Computed values

NbCrN2 (space group Pmm2); PBEsol; lattice parameter a 2.733 angstrom; cell length b 2.807 angstrom; unit cell dimension c 4.839 angstrom; crystal density 7.735 g/cm³; ⟨d_NN⟩ 2.096 angstrom
In2AlN3 (space group I-4m2); PBE; average volume per atom 14.0 A^3/atom
Pb₂ScNbO₆ (space group Amm2, No. 38); MACE-MPA-0 (machine-learned potential); incompressibility 93 GPa
MgPbSe₂ (space group R3m, No. 160); r2SCAN; calculated E_gap 1.39 eV
AgBiSeTe (space group R3m), +1.2% biaxial strain in the (11-20) plane; revPBE+D3(BJ); average volume per atom 31.3 A^3/atom
Hf3VO8 (space group Pmmm); PET-OMat-S (machine-learned potential); incompressibility 258 GPa
RuCoNiSi₆ (space group P3m1, No. 156); vdW-DF-C09 (remark: doubtful: it includes the strain energy of another functional's geometry); heat of formation -0.40 eV/atom
Na₄RuPtSb₄ (space group C2/m, No. 12), uniaxial [010] strain of +1.5%; r2SCAN; density of states within about 0.2 eV of the Fermi energy 0.345 states/eV per atom
Ge2As2Te5 (space group P-3m1); rev-vdW-DF2; m_h* (harmonic average over directions) 0.078 m0
NaHS (space group P2₁/m, No. 11), +3.6% shear deformation between [001] and [010]; PET-MAD-S 1.6+D3(BJ) (machine-learned potential); lowest optical phonon frequency at Γ (imaginary shown as negative) 83.07 1/cm
Sr₂ZrCAs₄ (space group C2/m, No. 12); PET-MAD-S 1.6 (machine-learned potential); average volume per atom 21.7 A^3/atom
Ni₃O₄ spinel; PET-OMat-S (machine-learned potential); average volume per atom 10.3 A^3/atom
Ni; AM05; incompressibility 227 GPa [experiment: bulk modulus 190 GPa (fcc)]
HfMoN₂ (space group C2/m, No. 12); vdW-DF-cx; heat of formation -1.45 eV/atom
anatase TiO₂ (space group I4₁/amd, No. 141), uniaxial [110] strain of +1%; PBE; strain-induced change in total energy 0.527 meV/atom; uniaxial tensile stress (negative in compression) 1.601 GPa
NaTi₃Se₆ (space group P3̄m1, No. 164); GFN1-xTB (tight binding) (remark: doubtful: it relaxed to a cell whose proportions differ from the given one's by over 8%; without LO-TO splitting); top zone-centre optical mode 284 1/cm